| crystal | symmetry | system | experiment | theory | remark | result |
|---|---|---|---|---|---|---|
| orthorhombic tungsten dioxydibromide | Pmma | - | - | rev-vdW-DF2 | - | a 7.544 Å; lattice constant b 8.547 Å; unit-cell edge length c 3.878 Å; ρ_calc 4.989 g cm⁻³; average nearest-neighbor distance ⟨d_NN⟩ 2.086 Å; average interlayer spacing 8.547 Å |
| Mg5Zn2O7 | C2/m | - | - | PBE+D3 | - | reciprocal of the direction-averaged inverse hole effective mass 1.540 m_0 |
| LuGaO3 | C2/m | - | - | PBE+D3(BJ) | - | effective mass of electrons 0.35 m_0 |
| rock-salt lead sulfide | Fm-3m | (001) facet, thickness t = 14.6 Å | PbS (Fm-3m): ionisation energy = 5 eV (photoemission threshold) | DFT (PBE) | - | ionisation energy 3.97 eV |
| orthorhombic Ti2AlN | Cmcm | Vac_{Al}^{0} center, biaxially strained by -0.5% in the (10-10) plane (ordered-cell indices), supercell of 32 atoms | - | r²SCAN+rVV10 | - | D(E) averaged from about 0.4 eV below to about 0.4 eV above E_F 0.509 states/eV per atom |
| monoclinic In3GaSe4 | Cm | 2D form, 1L | - | PBE+D3(BJ) | doubtful | ionisation energy 5.91 eV |
| Hf2Ta2NbCN4 | Cm | - | - | DFT (PBE) | - | D(E) averaged from about 0.4 eV below to about 0.4 eV above E_F 0.336 states/eV per atom |
| RbAlHf2S5O | Cm | - | - | DFT (PBE) | - | a 10.24 Å; lattice constant b 9.159 Å; unit-cell edge length c 4.952 Å |
| PdTeSe | P3m1 | Cl substituting for Se, 1 in 9 | - | rVV10 | doubtful: it includes the strain energy of another functional's geometry | energy of substitution -0.56 eV |
| tetragonal ThNi2Ge2 | I4/mmm | Pb_{Ge} center, at a (001) biaxial strain of +0.75% (ordered structure's axes), site fraction 1/10 | - | PET-OMat-S (machine-learned potential) | - | energy of substitution 1.48 eV |
| In2GaAsP2 | Cc | (010) surface, 18.5 Å film | - | HSEsol | - | ionisation energy 5.56 eV |
| BN | Fmm2 | sheet, 2 layers | BN (cubic, F-43m): electron affinity = -0.3 eV | DFT-LDA | - | electron affinity χ 2.07 eV |